First-principles data

At the r²SCAN level, the (121) surface of LiCuVO4 (Imma) (ending in O over half a plane of Li and 3 O, from the bulk band edges) shows an electron affinity of 5.51 eV. At the r²SCAN level, double perovskite MgBa2TeO6 (100) (top layer MgTeO4, then O, from the bulk band edges) shows an electron affinity of 3.49 eV. At the r²SCAN level, the (011) surface of CaGeSiO5 (C2/c) (ending in O over 2 O and CaO, from the bulk band edges) shows an electron affinity of 2.74 eV. At the HSE06 level, Cu2CaF8 (112) (I422, tetragonal) (top layer F, then 2 F, from the bulk band edges) shows an electron affinity of 7.21 eV. According to r2SCAN+rVV10, Sn2RbBr5 (101) (I4/mcm, tetragonal) (top layer a half layer of Br, then Br and Sn, from the bulk band edges) has an electron affinity of 3.84 eV. According to HSE06, Co4B6O13 (100) (I-43m, cubic) (top layer a half layer of B, then 2 Co, from the bulk band edges) has an electron affinity of 3.27 eV. According to HSE06, double perovskite TaCrSr2O6 (100) (top layer CrTaO4, then Sr2O2, from the bulk band edges) has an electron affinity of 2.14 eV. At the HSE06 level, marcasite-type iron diselenide (010) (top layer Se, then Fe, from the bulk band edges) shows an electron affinity of 3.72 eV. According to HSE06, Mg3Se2S (13-3) (Cc, monoclinic) (top layer Mg3Se2S, then Mg3Se2S, from the bulk band edges) has an electron affinity of 3.00 eV. According to r²SCAN, Ru4CeP12 (211) (Im-3, cubic) (top layer P, then CeRu2, from the bulk band edges) has an electron affinity of 3.94 eV. According to r2SCAN+rVV10, CdHg2S3 (110) (Cmc21, orthorhombic) (top layer HgCdS2, then Hg2S2, from the bulk band edges) has an electron affinity of 5.36 eV. According to HSE06, the (021) surface of GaAl7N8 (Cm) (ending in Al4N4 over GaAl3N4, from the bulk band edges) has an electron affinity of 1.40 eV. According to r2SCAN+U, VTiBa2O6 (110) (I4/mmm, tetragonal) (top layer TiVO4, then Ba2O2, from the bulk band edges) has an electron affinity of 5.09 eV. At the HSE06 level, TeSe5 (20-1) (C2, monoclinic) (top layer a half layer of Te, then Se, from the bulk band edges) shows an electron affinity of 3.90 eV. According to HSE06, Na2CsBO3 (010) (Pmmn, orthorhombic) (top layer Na, then CsBO3, from the bulk band edges) has an electron affinity of -2.12 eV. At the HSE06 level, zinc tungstate (110) (P2/c, monoclinic) (top layer O, then O, from the bulk band edges) shows an electron affinity of 5.19 eV.